At the r2SCAN+rVV10 level, Pca2_1 Hf0.5Zr0.5O2:(Al,Ga) with 3.12% Al and 3.12% Ga on the cation sublattice and 1.56% charge-compensating V_O on the O sublattice (σ = 0, Hf15Zr15AlGaO63 SQS (one configuration), monodomain, direction 1 = longest axis, direction 3 = +P defined from the fluorite structure) (remark: not checked against measurements) shows a d33 of -2.0 pm/V, a d31 of -4.4 pm/V, a d32 of -2.4 pm/V, a d15 of -5.3 pm/V, a d24 of 15.3 pm/V and a thin-film piezoelectric coefficient d33,f along c, substrate-clamped of -3.91 pm/V.

At the PBEsol on HSE06 geometries level, a nearest-neighbor F_{O}–H_{i} pair in m-HfO2 (charge +1, spin 1/2, on the O site with 3 Hf at a mean 2.08 Å, about C1 symmetry, nucleus: Hf with 7 O at 2.03 to 2.29 Å, 3.53 Å from the atom with the most spin) (remark: hardly checked against measurements for such a metal; this charge is never the stable one; the orbital term is left out, and may be large; the isotropic part lacks core polarization) shows a ¹⁷⁷Hf Fermi contact hyperfine interaction of 13.7 MHz and a ¹⁷⁷Hf anisotropic hyperfine parameter b (A∥ = a + 2b) of -0.45 MHz.

At the rev-vdW-DF2 level, CH3CH2CH2 adsorbed on Sc/Si-terminated ScSi(010) (axes c < a < b) (remark: the program warned about an electronic state) shows a minimum bond length from adsorbed-species carbon to surface scandium of 2.33 Å, a minimum bond length from adsorbed-species hydrogen to surface scandium of 2.27 Å and a longest C-C bond length in the adsorbate of 1.53 Å.

At the r²SCAN level, an O atom (bonded to 3 In and 1 Zn; 3.56 Å from the defect) at an O vacancy (charge 0; the missing O was bonded to 3 In; nearest metals In at 2.0 Å, In at 2.1 Å, In at 2.3 Å, In at 2.9 Å and Zn at 3.2 Å) in amorphous 10:1:1 indium-gallium-zinc oxide (remark: such values missed their lab check; a learned potential made the glass; it may ionize in a larger cell) shows a ¹⁷O quadrupole coupling constant (C_Q) of -2.78 MHz and an EFG asymmetry parameter η of 0.58.

According to transition-state theory on r2SCAN+rVV10, one H2 molecule in SiO2 in non-crystalline form (remark: not checked against measurements; a learned potential made the glass; uncertain by an order of magnitude or more; in some cells one of the path's saddles is unconfirmed, so the barrier may be too low) has a common logarithm of the infinite-dilution permeability in mol m⁻¹ s⁻¹ Pa⁻¹ at T = 25 °C (median of 5 supercells) of -18.9.

According to PBEsol ΔSCF on r2SCAN+rVV10 geometries, a surface Ru atom (bonded to H and 9 Ru, and to O of the adsorbate; level with the adsorbate-free surface's top heavy atom) beside intact adsorbed O3 on Ru(0001) with 1 ML of H in fcc sites (adsorbate coverage of 0.99 per nm²) (remark: at best metastable, as a reacted form is lower; a bond of the surface opens) has a Ru 3d5/2 BE (vs. EF, one-point calibration to experiment) of 280.08 eV and a ΔBE(Ru 3d5/2) vs. the substrate peak of 0.08 eV.

At the r2SCAN ΔSCF level, a Zn atom (neighbours O at 1.92, 2.00 and 2.12 Å; H at 1.63 Å; nearest metal Ga at 2.93 Å; 1.64 Å from the defect) at an O vacancy holding one H (charge -1; as H on metal; the missing O was bonded to 1 In, 1 Ga and 2 Zn; nearest metals Zn at 1.6 Å, In at 1.6 Å, Zn at 2.1 Å, Zn at 2.4 Å and Ga at 2.9 Å) in amorphous 1:1:4 indium-gallium-zinc oxide (remark: not checked against measurements; a learned potential made the glass; it may ionize in a larger cell; metals trap two of the electrons, and in HSE06 such forms are almost never as stable as charge +1; without the cell's charged background, about 0.2 eV higher per unit of positive charge) shows a ΔBE(Zn 2p) relative to the Zn mean in the defect-free film of 0.61 eV.

According to transition-state theory on RPBE//r2SCAN+rVV10, the reaction N2H4 → NHNH2* + H* (dissociative adsorption) on unpassivated Mo(110) surface (1.12 nm² supercell) (remark: r2SCAN+rVV10 missed its lab check on barriers) has a log10(k/s⁻¹) from the adsorbed state at 100 °C of 5.6, a log10(k/s⁻¹) from the adsorbed state at 200 °C of 7.1, a log10(k/s⁻¹) from the adsorbed state at 300 °C of 8.1 and a log10(k/s⁻¹) from the adsorbed state at 400 °C of 8.8.